r²SCAN predicts that RuP in P213 (no spin) has a formation enthalpy of -0.39 eV per atom. r²SCAN gives Pt5Si2 in I4/mmm a net magnetic moment μ of 0.00 μB/atom. r2SCAN+rVV10 gives K4PdSe5 in Pmma a volume per atom of 27.5 Å³/atom. GGA-PBE gives CaNi3B2 in P6222 a volume per atom of 11.0 Å³/atom. rev-vdW-DF2 gives ZnIn2Te4 in I-4 a volume per atom of 33.8 Å³/atom. r2SCANh gives HgGeTeO6 in P312 a net magnetic moment μ of 0.00 μB/atom. PBEsol+DMFT at 600 K gives Sr5Co2Fe2O11 in I4/mmm (double counting: following, kelvin: 600) a magnetic-ion share of the DMFT DOS at the gap edge where that share is smaller (0 if gapless or if a wide band sets the gap) of 58 %. r²SCAN gives Cu2FeVO4 in P21/m a largest local moment of 3.82 μ_B, a magnetization of 0.00 T and a ferromagnetic stabilization energy relative to the lowest competing magnetic order of -44 meV per magnetic atom. GGA-PBE gives Ti2OsCu2 in I4/mmm a formation enthalpy of -0.35 eV per atom. r²SCAN gives CsInBr2 in Imma a volume per atom of 38.2 Å³/atom. r2SCAN+rVV10 gives B1 LuTe a formation enthalpy of -1.26 eV per atom. r²SCAN predicts that Sr3Re2O9 in R-3m has a volume per atom of 12.6 Å³/atom.